Calculated properties

| Formula | Symmetry | System | Method | Remark | Result |
|---|---|---|---|---|---|
| corundum Al₂O₃ | - | diffusion of interstitial tin, q=0 | hybrid DFT (HSE06) | In r2SCAN a form with the displaced host atom further from the guest, or the host further rearranged, lies up to 0.4 eV below the lowest compact form | migration barrier (in all three dimensions) 2.19 eV |
| Ag₂CdGeTe₃Se | No. 8 | - | r2SCAN+rVV10 with HSE06 band edges | - | p type limit above valence band 0.06 eV; n type limit below conduction band 0.18 eV |